Computed values

[PBEsol] Fr2Tl2IBr3 (Pm): average high-frequency dielectric constant = 3.791, zero-frequency electronic refractive index (directional average) = 1.947
[mBEEF] NbW2AlN4 (P3m1): electronic DOS in a window of about ±0.2 eV centered on the Fermi energy = 0.394 states/eV per atom
[HSE06] W2TiSi2C5 (R3m): V/N = 11.8 Å³/atom
[PBEsol] ZnPd2Cu (Fm-3m), +1.6% biaxial strain in the (110) plane, other dimensions held: electronic DOS in a window of about ±0.2 eV centered on the Fermi energy = 0.180 states/eV per atom, average Fermi velocity = 9.291 10⁵ m/s, elastic strain energy = 8.255 meV/atom, average of the two in-plane principal stresses (tension taken as positive) = 5.922 GPa
[PBEsol+D3(BJ)] CdP2 (Pna21), -1.5% uniaxial strain along [010]: calculated VBM–CBM gap = 1.30 eV [experimental value: unstrained CdP2 (phase not stated): band gap 1.93 eV (approximate)]
[r2SCAN] CsRbMg2Cl6 (Fm-3m): static relative permittivity = 8.4
[PBEsol] Co2AgGa2 (P-3m1): electronic DOS in a window of about ±0.2 eV centered on the Fermi energy = 0.827 states/eV per atom, spin polarization P close to the Fermi level = -1.34 %, Voigt–Reuss–Hill shear modulus = 34.95 GPa, E_Hill = 97.05 GPa, elastic constant C11 = 196.6 GPa, elastic constant C12 = 149.5 GPa
[PBEsol] Y2Sc3In2N7 (R3m) (remark: doubtful): static relative permittivity = 51.0
[M06-SX] La3ScS (Pm-3m): calculated VBM–CBM gap = 0.00 eV
[RPA@PBEsol] VCu3 (Pm-3m) (remark: doubtful: it includes the strain energy of another functional's geometry): formation energy = 0.24 eV per atom
[LDA] Sc3SnO (Pm-3m): lowest optical phonon frequency at Γ (imaginary shown as negative) = 157.1 cm⁻¹
[r2SCAN] In2Ga4AsN3Sb2 (P1): N–neighbour distance averaged over the 4 closest atoms = 2.117 Å
[PBEsol] ordered In0.5Ga0.5N (R-3m), +0.8% biaxial strain in the (10-10) plane: V/N = 11.0 Å³/atom
[r2SCAN] Ba2LuPO6 (Fm-3m), +1.6% biaxial strain in the (001) plane, other dimensions held: lowest optical phonon frequency at Γ (imaginary shown as negative) = 131.8 cm⁻¹, average high-frequency dielectric constant = 4.155, zero-frequency electronic refractive index (directional average) = 2.038, signed birefringence (n_ε − n_ω) = -0.002
[r2SCAN+D3(BJ)-ATM] K3LuBi2O8 (P-3m1): electron band mass = 0.42 mₑ
[WC] NaIn2Cl3 (C2/m): calculated VBM–CBM gap = 1.44 eV
[r2SCAN] CaZnSi (P63/mmc) (remark: without LO-TO splitting): highest Γ-point phonon frequency = 324 cm⁻¹
[PET-OMat-S (machine-learned potential)] LuCuSi (P63mc), +1% biaxial strain in the (0001) plane (remark: without LO-TO splitting): highest Γ-point phonon frequency = 313 cm⁻¹
[PBEsol+DMFT] PdPtSn2S8 (P-1), +1.2% biaxial strain in the (100) plane: long-time d-shell moment in the paramagnet (maximum over sites) = 0.018 μB, largest instantaneous d-shell moment m_inst = 0.989 μB
[r2SCAN+D3(BJ)-ATM] RbSc2Br7 (Cmmm): V/N = 31.4 Å³/atom
[r2SCAN] Zr2RhNiCu2Al2 (P-4m2): mass density = 7.292 g/cm^3, mean NN distance = 2.671 Å, a = 4.388 Å, cell length c = 6.211 Å, ⟨d_NN⟩ (Zr site, 14-fold coordination) = 2.866 Å
[r2SCAN] PbCd2SeTe2 (Cm), +1.5% uniaxial strain along [010] (remark: without LO-TO splitting): highest Γ-point phonon frequency = 179 cm⁻¹
[PET-MAD-S 1.6 (machine-learned potential)] Li2InAlSe4 (I-4) (remark: without LO-TO splitting): highest Γ-point phonon frequency = 361 cm⁻¹
[HSE03] AgCoZnGa (F-43m): calculated VBM–CBM gap = 0.00 eV